Computed values

Compound & Symmetry & Case & Theory & Remark & Result \\
\hline
bilayer of GaSe-type GaInSe2 (Se-In-Ga-Se from the bottom) on GaSe-type GaInSe2 (Se-Ga-In-Se from the bottom) midway between AbbA BaaB and AbbA CbbC stacking & - & atomic planes listed from the bottom, A/B/C for anions and a/b/c for cations & HSE06-D3(BJ) on r²SCAN+rVV10 geometries & not checked against measurements; sensitive to the layer spacing, which this method didn't relax & total energy relative to AbbA BaaB stacking 21.75 meV per unit cell \\
otherwise H-passivated C(111) diamond surface & - & reaction B(CH3)3(g) → B(CH3)2* + CH3* (dissociative adsorption) at two neighbouring top atoms (bare C and bare C), 0.88 nm² supercell & transition-state theory on rev-vdW-DF2//r²SCAN+rVV10 & r2SCAN+rVV10 missed its lab check on barriers; a spin crossing wasn't calculated; a structure isn't fully relaxed; its electronic state is in doubt & log10 r (r in s⁻¹ per free site), from the gas phase at 1 Torr and 700 °C 0.3; log10 r (r in s⁻¹ per free site), from the gas phase at 1 Torr and 900 °C 0.2; log10 r (r in s⁻¹ per free site), from the gas phase at 1 Torr and 1100 °C 0.1 \\
LiNbO3-type lithium metatantalate & - & substitutional Co impurity at the Li site (Co_{Li}), dopant-favourable growth limit, (Δμ_Co, Δμ_Li) = (0, -2.55) eV with respect to the elements & r²SCAN with HSE06 band edges & an unsure finite-size correction; not checked against measurements & E_f(q = +5, EF = E_VBM) -8.46 eV \\
dissociation of adsorbed CH₂NH₂ into CHNH₂* and H* on Al-terminated NiAl(100) & - & - & harmonic transition-state theory on rev-vdW-DF2 & this method missed its lab check on barriers & log10 of the rate constant of the forward reaction in s⁻¹ at 200 °C -1.1; log10 of the rate constant of the forward reaction in s⁻¹ at 300 °C 1.5; log10 of the rate constant of the forward reaction in s⁻¹ at 400 °C 3.4; log10(k_rev/s⁻¹) at 300 °C, per site at unit coverages 2.5 \\
a-InGaO (In:Ga = 1:5) & - & H atom (neighbours Ga at 1.58 Å (which has 3 O), In at 2.16 Å (4 O); nearest O at 2.46 and 2.58 Å) at an O vacancy with one H 3.0 Å away (charge 0; as H on metal; the missing O was bonded to 3 Ga; the metals nearest to the vacant site are Ga at 1.6 Å, Ga at 1.8 Å, Ga at 2.2 Å, Ga at 3.5 Å and Ga at 3.5 Å) & HSE06 on r²SCAN geometries & not checked against measurements; a learned potential made the glass; this form is never the stable one in HSE06 & ¹H Fermi contact hyperfine coupling 5.5 MHz; smallest-magnitude eigenvalue of the ¹H hyperfine matrix 3.2 MHz; intermediate-magnitude principal value of the ¹H hyperfine tensor 3.5 MHz; largest-magnitude principal value of the ¹H hyperfine tensor 9.8 MHz \\
fluorinated wurtzite ZnO(10-10), with 11.9 F per nm² & - & surface O atom (bonded to 3 Zn; 2.7 Å below the adsorbate-free surface's top heavy atom) beside intact adsorbed acetylacetone (enol), coverage 0.75 per nm² & r²SCAN+rVV10 & the surface is metastable, as it has a lower form; at best metastable, as a reacted form is lower; a bond of the surface opens & minimum bond distance r_min(O–Zn) 1.87 Å; maximum O–Zn bond length 1.91 Å \\
a free-standing (110) film of 10 cation layers cut from rock salt (Fm-3m) AlN & - & 2×2 cell, with 2 H2O taken up on each face per 46 Å² cell & r²SCAN+rVV10 & not checked against measurements & effective coordination number (ECN) in cation layer 1 from the surface, top and bottom averaged 4.8; effective coordination number (ECN) in cation layer 2 from the surface, top and bottom averaged 5.8; effective coordination number (ECN) in cation layer 3 from the surface, top and bottom averaged 5.9; effective coordination number (ECN) in cation layer 4 from the surface, top and bottom averaged 6.0; effective coordination number (ECN) in cation layer 5 from the surface, top and bottom averaged 6.0 \\
monoclinic ZrO2 & P21/c & As on O's site, on the O site with 3 Zr neighbours at a mean 2.09 Å, net spin 1 μB at charge +2 and 0 μB at charge +1 & HSE06 & it has rearranged away from the named sites; one charge is never the lowest (negative U); the host also self-traps holes; such energies were too low in their lab check & vertical photoluminescence energy for hole capture at charge +1 1.71 eV; Franck-Condon photoionization energy for hole release from charge +2 3.66 eV \\
a-InZnO (In:Zn = 1:3) & - & O atom (bonded to 1 In and 2 Zn; to 1 In and 3 Zn without the defect; 3.06 Å from the defect) at an O vacancy with one H 3.0 Å away (charge -1; as H on metal; the missing O was bonded to 1 In and 3 Zn; the metals nearest to the vacant site are Zn at 1.4 Å, Zn at 1.5 Å, In at 2.1 Å, Zn at 2.5 Å and Zn at 3.2 Å) & r²SCAN & such values missed their lab check; a learned potential made the glass; it may ionize in a larger cell; metals trap two of the electrons, and in HSE06 such forms are almost never as stable as charge +1 & C_Q(¹⁷O) 3.54 MHz; EFG tensor asymmetry 0.30 \\
alpha-aluminum(III) oxide & - & C–C defect pair (C_{Al}–C_{Al}), charge +3, spin 1/2, about C1 symmetry, nucleus: Al with 6 O at 1.83 to 2.00 Å, 1.89 Å from the atom with the most spin & DD-PBE0 on HSE06 geometries & - & ²⁷Al quadrupolar coupling constant -2.64 MHz; integrated spin magnetization in the atom's Voronoi volume -0.009 electrons \\
a-InGaO (In:Ga = 1:2) & - & O atom (bonded to 1 In and 2 Ga; 2.72 Å from the defect) at interstitial H (charge -1; as H on metal; nearest metals Ga at 1.6 Å, Ga at 2.2 Å, Ga at 2.6 Å, In at 2.8 Å and Ga at 3.1 Å) & r²SCAN & such values missed their lab check; a learned potential made the glass; usually not the lowest form at this charge & C_Q(¹⁷O) -4.68 MHz; EFG tensor asymmetry 0.68 \\
SiBrN(CH₃)₂* → N(CH₃)₂* + SiBr* on the Si-terminated ZrSi₂(021) surface (c < a < b) & - & - & RPBE//rev-vdW-DF2 & not checked against measurements & reaction energy with each species adsorbed separately -0.64 eV \\
cubic W (wolfram) & #223 & Zn interstitial migration & r²SCAN & not checked against measurements; activation energies built on it missed their lab check & 3D migration barrier 0.30 eV \\
beta-trisilicon tetranitride & #176 & Si–B defect pair (Si_{N}–B_{Si}), charge +1, spin 1/2, on the N site with 3 Si at a mean 1.73 Å, about C1 symmetry, nucleus: Si with 1 N at 1.94 Å, 1 B at 2.17 Å and 2 Si at 2.21 Å, part of the defect and with the most spin & DD-PBE0 on HSE06 geometries & the isotropic part lacks core polarization & ²⁹Si Fermi contact term -263 MHz; anisotropic part b of the silicon-29 hyperfine interaction (where A∥ = a + 2b) -60.8 MHz \\
Si(110) surface with each topmost Si atom bonded to one H atom & - & etch step (*Si)(*SiH)Si(OH)2 + HF(g) → (*SiH)SiF(OH)2 + *SiH (HF breaking the Si-Si back bond; once the site has reacted with 1 H2O), cell area 1.25 nm² & HSE06-D3(BJ)//r²SCAN+rVV10 & not checked against measurements & reactant adsorption energy (negative if bound) -0.52 eV; ΔE_rxn from isolated reactants to product -1.80 eV \\
cluster of 6 Ni atoms on α-cristobalite SiO₂(101) terminated by 2.4 OSi(CH3)3 and 2.4 OH groups per square nanometer & - & lowest-energy isomer identified, without surface reaction & HSE06+D3(BJ)//r²SCAN+rVV10 & the same calculation in r2SCAN+rVV10 missed its lab check; may include a change of the surface itself; an atom lies within the surface; rests on an intact structure that is metastable against reacting with the surface; the program warned about an electronic state & Eb = (E_slab + n E_atom − E_cluster/slab)/n 1.95 eV; E_frag (4 + 2 atoms, fragments adsorbed) 1.51 eV \\
a-InGaO (In:Ga = 2:1) & - & O atom (bonded to 1 In and 2 Ga; 1.98 Å from the defect) at interstitial H (charge -1; as a hydroxyl; nearest metals Ga at 2.5 Å, In at 2.5 Å, In at 2.9 Å, In at 2.9 Å and Ga at 2.9 Å) & r²SCAN & not checked against measurements; a learned potential made the glass; metals trap two of the electrons, and in HSE06 such forms are almost never as stable as charge +1; includes a lasting rearrangement of the glass; without the cell's charged background, about 0.2 eV higher per unit of positive charge; with the core hole its sign may differ & initial-state O 1s core-level shift (CLS) from the mean O binding energy in the defect-free film 0.50 eV; initial-state O 1s core-level binding energy shift relative to the same atom in the defect-free structure 0.42 eV \\
planar-constrained layered-hexagonal Zn₀.₆₇Mg₀.₃₃O:S (S on 8.33% of anion sites) & - & zero stress, one Zn₃₂Mg₁₆O₄₄S₄ special quasirandom structure (SQS) & HSE06 on r²SCAN+rVV10 geometries & not checked against measurements & valence band offset relative to the wurtzite phase (anion-aligned) 0.22 eV; ΔCBM vs. wurtzite, anion alignment 0.09 eV \\
HfZrO₄ (hafnium zirconate) & #7 & substitutional S impurity at the O site (S_{O}), 2Hf+2Zr-coordinated O site (mean 2.19 Å), net spin polarization 0 μB in the +6 charge state and 1 μB in the +5 charge state & DD-r²SCAN & it has rearranged away from the named sites; one charge is never the lowest (negative U); an unsure charge correction; a lower structure may be missing; the host also self-traps holes; such values missed their lab check & vertical photoluminescence energy for hole capture at charge +5 0.76 eV; Franck-Condon photoionization energy for hole release from charge +6 4.98 eV \\
rhombohedral perovskite lanthanum aluminium oxide & - & substitutional Co impurity at the Al site (Co_{Al}), lowest formation energy configuration for each q & HSE06 & rough, as the host's stress is far from linear; not checked against measurements & minimum principal component of the elastic dipole tensor for q = 0 (positive = expansive) -0.7 eV; P2 (q = 0), elastic dipole tensor eigenvalue with P1 ≤ P2 ≤ P3 (positive for expansion) 0.0 eV; largest eigenvalue of the defect force-dipole tensor at charge 0 (positive when the defect expands the lattice) 0.0 eV \\
clean RuO₂(110) surface & - & ordered monolayer of the alcohol C12H26O (R-OH → RO* + H*, R = dodecyl, H* on a surface anion) & r²SCAN+rVV10 on rev-vdW-DF2 geometries & this kind of calculation missed its lab check; r2SCAN+rVV10's magnetism here may be an artefact; at one density or more, protons moved, so the layer isn't quite the equation's product; at one density or more, without spin, though the layer may be magnetic & packing density with the lowest energy per molecule among 2.55, 3.4 and 5.1 2.55 molecules/nm² \\
beta-Ga2O3 & C2/m & Ti on Ga's site next to interstitial H, on the Ga site with 6 O neighbours at a mean 2.00 Å, net spin 0 μB at charge +2 and 1 μB at charge +1, in a metastable form at charge +1 & HISS & the pair isn't bound at some charges & offset ΔQ of the potential energy curve minima for charge states +2 and +1 1.58 amu^½ Å; largest single-atom relaxation between charge states +2 and +1 0.13 Å \\
rutile SnO2 & P42/mnm & interstitial Mg, charge +2 & PBEsol & - & d_Mg–O (2 nearest O) 1.91 Å; spring constant along the Mg–O axis for each of the 2 nearest O atoms 9.2 eV/Å²; distance from Mg to each of its 3rd to 6th closest O neighbors 2.13 Å; spring constant for stretching between magnesium and the 3rd to 6th closest oxygen atoms 1.1 eV/Å² \\
interstitial O near the interface of amorphous La2O3 on amorphous SiO2 & - & 2.7 Å into the amorphous La2O3 from interface 1, bonded to 2 La + 1 O at charge 0, bonded to 3 La + 1 Si at charge -2 & HSE06 & one site in one model; a metastable level; this method missed its lab check; includes rebonding & total mass-weighted displacement, 0/-1 6.7 amu^½ Å \\